Calculated properties

r²SCAN run on low-density amorphous structure of InGaZnO4 at 4.75 grams per cubic centimetre, O atom (bonded to 1 In, 1 Ga and 2 Zn; 2.70 Å from the defect) at interstitial H (charge -1; as H on metal; nearest metals Zn at 1.6 Å, In at 2.1 Å, Zn at 2.1 Å, Ga at 3.0 Å and In at 3.2 Å) (remark: such values missed their lab check; a learned potential made the glass; usually not the lowest form at this charge) finished: ¹⁷O quadrupolar coupling constant C_Q = 2.91 MHz, EFG tensor asymmetry = 0.35